{"compound": "Sr4GaSi3", "space_group": "Pmm2", "system": "silicon-site aluminum (site 1 of 3), on 1 of 12 sublattice sites", "method": "HSE", "remark": "doubtful: it includes the strain energy of another functional's geometry", "substitution energy E_sub [eV]": 0.3}
{"compound": "CaZn2P2", "space_group": "P-3m1", "system": "(10-11) surface, 6.1 Å film", "method": "r²SCAN", "calculated band gap E_g [eV]": 1.2}
{"compound": "C15 NbCr2", "system": "chromium-site cadmium, on 1 of 16 sublattice sites", "method": "OFR2", "substitution energy E_sub [eV]": 1.8}
{"compound": "Mn2Fe3Ge3", "space_group": "R-3m", "method": "TM", "remark": "doubtful", "calculated band gap E_g [eV]": 0.0}
{"compound": "VTaO4", "space_group": "I41md", "system": "neutral O vacancy (next to 2 Ta and 1 V), 36-atom cell", "method": "r²SCAN", "calculated electronic gap between occupied and empty levels [eV]": 0.000}
{"compound": "ZrFeNiPd3", "space_group": "R3m", "method": "EAM (force field)", "highest Γ-point phonon frequency of the simulation cell [cm-1]": 358.8}
{"compound": "Ba2Ag2SeTeF2", "space_group": "P4mm", "system": "tellurium-site antimony, on 1 of 4 sublattice sites", "method": "HLE16", "remark": "doubtful", "net magnetic moment of the simulation cell (spin only) [μ_B]": 0.991}
{"compound": "Pt8Ni", "space_group": "I4/mmm", "system": "(100) surface plane, film 12.3 angstroms in thickness", "method": "GGA-PBEsol", "net magnetization [Bohr magnetons per atom]": 0.2}
{"compound": "WP2 (tungsten diphosphide)", "space_group": "Cmc21", "system": "tungsten-site scandium, on 1 of 12 sublattice sites", "method": "MACE-MPA-0 (machine-learned potential)", "substitution energy E_sub [eV]": -0.4}
{"compound": "YAl", "system": "(001) surface slab, ca. 11 Å thick, outermost aluminum exchanged for indium", "method": "r²SCAN", "density of states N(E) averaged over approximately E_F ± 0.2 eV [states/eV per atom]": 0.755}
{"compound": "Cr2Pt6B", "space_group": "Fm-3m", "system": "(111) surface plane, film 18.4 angstroms in thickness", "method": "MS-PBEl", "density of states N(E) averaged over approximately E_F ± 0.2 eV [states/eV per atom]": 0.776, "spin polarization near the Fermi level [%]": 56.54, "largest atomic spin magnetic moment [μ_B]": 3.541}
{"compound": "Hf2Ta2C3N", "space_group": "Pmmm", "system": "neutral tantalum-on-hafnium antisite (next to 4 C and 2 N), 32-atom host supercell, chemical potentials taken from the elemental phases", "method": "HSE", "remark": "doubtful: it includes the strain energy of another functional's geometry", "formation energy E_f [eV]": 1.2}